{"compound": "orthorhombic TaCu₂Co₃Al₃", "space_group": "Amm2", "method": "MACE-MPA-0 (machine-learned potential)", "cell volume per atom [A^3/atom]": 13.0}
{"compound": "monoclinic VAlO₃", "space_group": "P2₁/m", "method": "GGA-PBEsol", "remark": "not the ground state", "cell volume per atom [A^3/atom]": 10.7}
{"compound": "cubic Co₈Fe₄SiGe₃", "space_group": "Pm3̄m", "method": "LAK", "cell volume per atom [A^3/atom]": 11.9}
{"compound": "AgAl5", "space_group": "P-3m1", "method": "GGA-PBEsol", "cell volume per atom [A^3/atom]": 16.2}
{"compound": "tetragonal Ti₃MoCo₂", "space_group": "P4/mmm", "method": "GGA-PBEsol", "cell volume per atom [A^3/atom]": 13.5}
{"compound": "Mo12Sn3Pb", "space_group": "Fm-3", "method": "GGA-PBEsol", "cell volume per atom [A^3/atom]": 16.3}
{"compound": "Ta2MoIr3", "space_group": "Pmc21", "method": "r²SCAN", "cell volume per atom [A^3/atom]": 15.5}
{"compound": "rhombohedral CsK₄CuBi₂", "space_group": "R3̄m", "method": "PBEsol+D3(BJ)", "cell volume per atom [A^3/atom]": 34.9}
{"compound": "tetragonal CaRuCoSi₂", "space_group": "I4̄m2", "method": "PET-OMat-S (machine-learned potential)", "cell volume per atom [A^3/atom]": 16.2}
{"compound": "hexagonal LaLuO₃", "space_group": "P6̄m2", "method": "GGA-PBEsol", "cell volume per atom [A^3/atom]": 19.7}
{"compound": "Cs3Rb2AuSb2", "space_group": "R-3m", "method": "GGA-PBEsol", "cell volume per atom [A^3/atom]": 41.6}
{"compound": "CrB-type LaGa", "space_group": "Cmcm", "method": "PET-MAD-S 1.6 (machine-learned potential)", "cell volume per atom [A^3/atom]": 27.8}
{"compound": "orthorhombic BaAgCuS₂", "space_group": "Cmme", "method": "BEEF-vdW", "cell volume per atom [A^3/atom]": 22.9}
{"compound": "Sc3Ag3Te4Se2", "space_group": "C2/m", "method": "r²SCAN", "cell volume per atom [A^3/atom]": 25.0}
{"compound": "orthorhombic ScTi₃AsP", "space_group": "Amm2", "method": "GGA-PBEsol", "cell volume per atom [A^3/atom]": 15.8}
{"compound": "Mg2Pt4Pd2B", "space_group": "I4/mmm", "method": "r²SCAN", "cell volume per atom [A^3/atom]": 14.6}
{"compound": "Al5Ga3Ge4O20", "space_group": "P1", "method": "MACE-MPA-0 (machine-learned potential)", "cell volume per atom [A^3/atom]": 12.1}
{"compound": "tetragonal Ir₂PdSi₂", "space_group": "P4/mbm", "method": "SevenNet-0 (machine-learned potential)", "cell volume per atom [A^3/atom]": 14.1}
{"compound": "Ru5Co4Ni", "space_group": "P4/m", "method": "GGA-PBEsol", "cell volume per atom [A^3/atom]": 11.8}
{"compound": "orthorhombic CaScHf₂N₄", "space_group": "Imma", "method": "r2SCAN+D3(BJ)-ATM", "cell volume per atom [A^3/atom]": 12.1}
{"compound": "CuGe3As4", "space_group": "Pmn21", "method": "DFT-LDA", "cell volume per atom [A^3/atom]": 21.8}
{"compound": "cubic YLuF₆", "space_group": "Fm3̄m", "method": "GGA-PBEsol", "cell volume per atom [A^3/atom]": 19.8}
{"compound": "hexagonal BaTlSb", "space_group": "P6₃mc", "method": "GGA-PBEsol", "cell volume per atom [A^3/atom]": 37.2}
{"compound": "Hf2TiRu4Al", "space_group": "Pmmm", "method": "r²SCAN", "cell volume per atom [A^3/atom]": 15.4}